Computed values

[PBEsol] perovskite LaLuO3, stress-free, space group Pnma, pseudocubic axes a ≤ b ≤ c, single domain at 0 K and fixed strain (remark: not checked against measurements): c-axis relative permittivity between −1 and +1 MV/cm = 36.3, polarization change ΔP along c under an applied field of 1 MV/cm = 3.13 μC/cm², energy storage density at 1 MV/cm along c = 1.57 J/cm³